First-principles data

Formula, Symmetry, Theory, Result
SrCa2Rh3O8, R3m, HSE06, calculated electronic band gap 0.1 eV
Fe7Ge, I4/mmm, r2SCAN, density of states at the Fermi energy 0.50 per eV per atom
Y3SiS2, Immm, r2SCAN, average net Bader charge per Y atom 1.77 e; average net Bader charge per Si atom -2.13 e; average net Bader charge per S atom -1.58 e
Fr2SeBr6, Fm-3m, HSE06, calculated direct band gap 2.81 eV; calculated band gap with SOC 2.49 eV; calculated minimum direct band gap with spin-orbit coupling 2.69 eV
TaRh4Al5, P4/mmm, r2SCAN, average volume per atom 14 Å^3/atom
Ti3NiN, Cmcm, r2SCAN, stiffness coefficient c11 363 GPa; stiffness coefficient c12 133 GPa; stiffness coefficient c13 110 GPa; stiffness coefficient c22 292 GPa; stiffness coefficient c23 118 GPa; stiffness coefficient c33 361 GPa
Ta4MoIr5, P4/mmm, r2SCAN, absorptive part of the interband relative permittivity at 3 eV 26; absorptive part of the interband relative permittivity at 5 eV 13
Rh2PtSb, P4/mmm, r2SCAN, stiffness coefficient c11 333 GPa; stiffness coefficient c12 160 GPa; stiffness coefficient c13 174 GPa; stiffness coefficient c33 330 GPa; stiffness coefficient c44 103 GPa; stiffness coefficient c66 83.8 GPa
Li2ScInO4, P2/m, r2SCAN, average atomic basin volume of lithium from Bader analysis 3.2 Å^3; average atomic basin volume of scandium from Bader analysis 8.2 Å^3; average atomic basin volume of indium from Bader analysis 11.3 Å^3; average atomic basin volume of oxygen from Bader analysis 14.5 Å^3
Ni6AlSb, P4/mmm, r2SCAN, net spin moment 0.0 μB per atom
ScRhO3, P21/c, r2SCAN, calculated electronic band gap 1.5 eV
Y2MgCoC, P4/mmm, r2SCAN, volume-normalised absorption cross-section of a small spherical particle in water over 400–700 nm 16 μm²/μm³; volume-normalised absorption cross-section of a small spherical particle in water over 700–1350 nm 7.2 μm²/μm³